DFT results

- diamond cubic silicon, substitutional zinc atom, charge 0, spin 1, about C3v symmetry, nucleus: Zn with 4 Si at 2.34 to 2.45 Å, part of the defect and with the most spin: PBEsol on HSE06 geometries (remark: the ground state is unsure; sensitive to the k-mesh; the isotropic part lacks core polarization) isotropic part of the zinc-67 hyperfine coupling -4.49 MHz, ⁶⁷Zn anisotropic hyperfine constant b (A∥ = a + 2b) -3.58 MHz